Simulation summary

crystal & space group & case & functional & remark & result \\
\hline
trigonal Co$_3$Fe$_2$ & P3m1 & Al$_{Fe}$ defect (site 1 of 4), 25% Al-doped & AM05 & doubtful & near-Fermi-level density of states (DOS, window half-width ≈ 0.4 eV) 1.354 states/eV per atom; spin polarization around the Fermi energy -3.42 %; total spin moment per cell 5.54 μ_B; largest local spin magnetic moment μ$_{spin}$ 1.549 μ_B \\
rhombohedral SnKF$_3$ & R-3 & - & DFT-LDA & - & electron effective mass m* 1.11 mₑ \\
hexagonal NiY$_2$Ge$_3$ & P6/mmm & Fe$_{Ni}$ defect, 1-in-4 replacement & HSE06 hybrid DFT & - & near-Fermi-level density of states (DOS, window half-width ≈ 0.4 eV) 0.299 states/eV per atom; spin polarization around the Fermi energy -3.55 %; largest local spin magnetic moment μ$_{spin}$ 2.550 μ_B \\
(11-20) rhombohedral AuCsF$_6$ surface & R-3m & 8.1 Å thick film & HSE12 & - & ionization potential (IP) 11.04 eV \\
(1 1 0) monoclinic GaNi$_3$Mn surface & C2/c & 7.8 Å thick film & SOGGA & - & near-Fermi-level density of states (DOS, window half-width ≈ 0.2 eV) 0.882 states/eV per atom; spin polarization around the Fermi energy -8.12 %; largest local spin magnetic moment μ$_{spin}$ 3.523 μ_B \\
monoclinic ordered Al$_{0.5}$In$_{1.5}$O$_3$ & Cm & - & MACE-MPA-0 (machine-learned potential) & - & highest Γ-point phonon frequency of the simulation cell 671.3 cm^-1; enthalpy of mixing ΔH$_{mix}$ from the C2/m end members In$_2$O$_3$ and Al$_2$O$_3$ 92.73 meV atom⁻¹ \\
CsMnCrF6 & P312 & neutral Li interstitial, 27-atom cell & TASK & - & total spin moment per cell 25 μ_B; largest local spin magnetic moment μ$_{spin}$ 4.690 μ_B \\
tetragonal Ca$_2$Ba$_2$P$_2$O & I4/mmm & - & r2SCAN meta-GGA & - & hole effective mass (harmonic mean over directions) 0.337 mₑ; Hill-averaged shear modulus G$_H$ 35.18 GPa; VRH-averaged elastic modulus E 86.37 GPa; elastic constant C$_{11}$ 116.3 GPa; elastic constant C$_{12}$ 31.89 GPa; elastic constant C$_{13}$ 23.07 GPa \\
triclinic Zn$_2$Hg$_3$Mg$_2$SbTe$_6$ & P1 & near configuration & r2SCAN+D4 & doubtful: it includes the strain energy of another functional's geometry & E(pair) − E(isolated defects) -0.313 eV \\
monoclinic Ag$_5$Au$_7$ & C2/m & - & r2SCAN meta-GGA & - & near-Fermi-level density of states (DOS, window half-width ≈ 0.4 eV) 0.258 states/eV per atom \\
CrPd4 & I4/m & (110) surface, 4.3 Å film & r2SCAN meta-GGA & not the ground state & mean NN distance 2.638 angstrom; distance between the top and bottom atomic planes of the slab 3.108 angstrom; minimum nearest-neighbour distance 2.618 angstrom \\
Cu2AlTeSe2 & Cm & N substituting for Te, 1 in 6 & HSE06 hybrid DFT & - & near-Fermi-level density of states (DOS, window half-width ≈ 0.4 eV) 0.460 states/eV per atom \\
rhombohedral CuCo$_4$ & R-3m & - & DFT (PBEsol) & - & elastic constant C$_{13}$ 113.9 GPa; elastic constant C$_{33}$ 415.5 GPa; elastic constant C$_{44}$ 85.23 GPa; largest local spin magnetic moment μ$_{spin}$ 1.645 μ_B; Poisson's ratio ν$_H$ in the Hill approximation 0.299; polycrystalline longitudinal sound velocity 6.204 km s⁻¹ \\
V4Cr2Mn3 & P-3m1 & (11-20) surface, 8.0 Å film & PET-OMat-S (machine-learned potential) & - & surface formation energy 2.96 J m⁻² \\
ZnAlAsS & R3m & Hg substituting for Al, 1 in 16 & DFT-LDA & - & calculated largest spacing between adjacent energy levels near the Fermi level 0.825 eV; calculated occupied-unoccupied gap 0.000 eV \\
NiAl2O4 & I41/amd & Sc substituting for Ni, 1 in 4 & r2SCAN meta-GGA & - & substitution energy -5.98 eV \\
cubic AlPtFeHf & F-43m & In$_{Al}$ defect, 1-in-8 replacement & DFT (PBEsol) & - & substitution energy 1.05 eV \\
orthorhombic Ni$_3$Au$_3$Co & Imm2 & - & DFT (PBEsol) & - & length of lattice vector a 2.724 angstrom; b-axis length 3.383 angstrom; unit cell dimension c 20.28 angstrom; density ρ 14.68 g/cm³; mean NN distance 2.516 angstrom; average bond length from Au to its 12 closest atoms 2.758 angstrom \\
rhombohedral Al$_3$RaBa$_2$Si$_3$H$_3$ & R3 & - & SCAN0 & doubtful: it includes the strain energy of another functional's geometry & enthalpy of mixing ΔH$_{mix}$ from the P3m1 end members RaAlSiH and BaAlSiH 1.840 meV atom⁻¹ \\
Pd2AuZn6 & P-62m & - & DFT (PBEsol) & - & near-Fermi-level density of states (DOS, window half-width ≈ 0.2 eV) 0.297 states/eV per atom \\
triclinic LiO$_8$ & P-1 & Ca$_{Li}$ defect, 1-in-4 replacement & TM & doubtful: a missing or small moment may come from starting with too little spin, or none & near-Fermi-level density of states (DOS, window half-width ≈ 0.4 eV) 0.356 states/eV per atom \\
TaW6 & R-3 & (10-10) surface, 6.8 Å film & r2SCAN meta-GGA & - & surface formation energy 3.73 J m⁻² \\
(0 0 1) ReO3-type ZrCaF$_6$ surface & - & 4.3 Å thick film & HSE06 hybrid DFT & - & E$_{vac}$ − E$_{CBM}$ 2.26 eV \\
Be2SeTe & I-42d & (110) surface, 7.6 Å film & HSE06 hybrid DFT & - & mean NN distance 2.228 angstrom; distance between the top and bottom atomic planes of the slab 6.141 angstrom; minimum nearest-neighbour distance 2.135 angstrom \\
tetragonal Ti$_5$Se$_4$ & I4/m & Li$_{Ti}$ defect (12-fold site), 1-in-15 replacement & MACE-MPA-0 (machine-learned potential) & - & substitution energy 0.74 eV \\
orthorhombic RhYMg & Pnma & - & HSE06 hybrid DFT & - & calculated band gap 0.00 eV \\
orthorhombic VZnMgO$_4$ & Imma & - & r2SCAN meta-GGA & - & volume 10.4 Å³/atom \\
trigonal CaBa$_2$S$_3$ & P-3m1 & As$_{S}$ defect (next to 3 Ba and 3 Ca), 1-in-12 replacement & HSE06 hybrid DFT & - & calculated occupied-unoccupied gap 1.080 eV; total spin moment per cell 1 μ_B; largest local spin magnetic moment μ$_{spin}$ 0.339 μ_B \\
(11-20) trigonal Ni$_2$ScLaSi$_2$ surface & P-3m1 & 6.2 Å thick film & HISS & doubtful: it includes the strain energy of another functional's geometry & surface formation energy 1.74 J m⁻² \\
open-framework Si (Si24) & Cmcm & Se substituting for Si (site 1 of 3), 1 in 36 & DFT-LDA & - & largest local spin magnetic moment μ$_{spin}$ 0.000 μ_B \\
(11-20) hexagonal Ga$_2$Pd$_4$LaCa surface & P-6m2 & 6.5 Å thick film & HSE06 hybrid DFT & doubtful: it includes the strain energy of another functional's geometry & surface formation energy 1.05 J m⁻² \\
ordered Mg$_2$In$_{2.5}$Ga$_{0.5}$ & - & (001)-cut slab, ca. 14 Å thick, in the ordered crystal's own setting, outermost In sites occupied by Pb & HISS & - & near-Fermi-level density of states (DOS, window half-width ≈ 0.2 eV) 0.365 states/eV per atom \\